a 5-layer stack of BN in Ab Bc Ab Bc Cb stacking, sites lettered from the bottom, anions in capitals
functional: LDA
remark: not checked against measurements; the LDA lacks long-range dispersion
interlayer binding energy per unit area per interface: 10.22 meV/Å²

aqueous cleavage of the Si-O bond of SiF3-OPO(OH)2 (a cluster model of phosphosilicate glass) by F⁻, 3 extra explicit H2O, [etchant] = 1 M, associative pathway
functional: PBE0-D3(BJ)/SMD//B3LYP-D4
remark: this method missed its lab check; no saddle was found, so a constrained structure stands in for it
Gibbs free energy of the first transition state (Si-O bond formation) relative to the separated reactants at 25 °C: -27.8 kJ mol⁻¹

B–O bond scission by H$_3$PO$_4$(aq) in the B(OH)$_2$-OSi(OH)$_3$ cluster model of borosilicate glass, 2 additional explicit H₂O, etchant at 1 mol L⁻¹, alternative pathway (associative) rather than the lowest found
functional: ωB97M-V/SMD//B3LYP-D4
remark: this method missed its lab check
Gibbs free energy barrier at 25 °C (largest rise from the reactants or any preceding minimum): 61.1 kJ mol⁻¹

Cl adatom on a freestanding MoSi$_2$N$_4$ monolayer
functional: rev-vdW-DF2
remark: not checked against measurements
ΔH$_f$(q = 0) vs Cl$_2$ gas: -0.17 eV